Calculated properties

At the Kwant, on bands from HSE06 with spin-orbit coupling level, orthorhombic LiInGeO₄ [Pnma] (remark: or less) shows a peak forward tunnelling current of -6 log₁₀ of A/cm² and a tunnelling current at a reverse bias of 0.3 V of -6 log₁₀ of A/cm².

At the Kwant, on bands from HSE06 with spin-orbit coupling level, hexagonal GaTe [P6₃/mmc] (donors: 10, acceptors: 10, bias: 0.8) (remark: or less, for an indirect gap, without phonons) shows a peak forward tunnelling current of -6 log₁₀ of A/cm².

At the Kwant, on bands from HSE06 with spin-orbit coupling level, chalcopyrite CuAlSe₂ shows a peak forward tunnelling current of -1.2 log₁₀ of A/cm², a tunnelling resistance at zero bias of -0.4 log₁₀ of Ω cm² and a tunnelling current at a reverse bias of 0.3 V of 1.03 log₁₀ of A/cm².

At the Kwant, on bands from HSE06 with spin-orbit coupling level, chalcopyrite MgSnAs2 [I-42d] shows a peak forward tunnelling current of 4.8 log₁₀ of A/cm², a tunnelling resistance at zero bias of -6.1 log₁₀ of Ω cm² and a tunnelling current at a reverse bias of 0.3 V of 6 log₁₀ of A/cm².

At the Kwant, on bands from HSE06 with spin-orbit coupling level, orthorhombic Mg₂SnGeN₄ [Pmn2₁] shows a peak forward tunnelling current of -0.62 log₁₀ of A/cm², a tunnelling resistance at zero bias of -1.1 log₁₀ of Ω cm² and a tunnelling current at a reverse bias of 0.3 V of 1.8 log₁₀ of A/cm².

At the Kwant, on bands from HSE06 with spin-orbit coupling level, ilmenite AgSbO₃ shows a peak forward tunnelling current of -3.1 log₁₀ of A/cm², a tunnelling resistance at zero bias of 1.16 log₁₀ of Ω cm² and a tunnelling current at a reverse bias of 0.3 V of 1 log₁₀ of A/cm².

At the Kwant, on bands from HSE06 with spin-orbit coupling level, wurtzite BeO [P63mc] (remark: or less) shows a peak forward tunnelling current of -6 log₁₀ of A/cm² and a tunnelling current at a reverse bias of 0.3 V of -6 log₁₀ of A/cm².

According to Kwant, on bands from HSE06 with spin-orbit coupling, orthorhombic CsCu₅S₃ [Pmma] has a peak forward tunnelling current of -1.08 log₁₀ of A/cm², a tunnelling resistance at zero bias of -1.3 log₁₀ of Ω cm² and a tunnelling current at a reverse bias of 0.3 V of 3.3 log₁₀ of A/cm².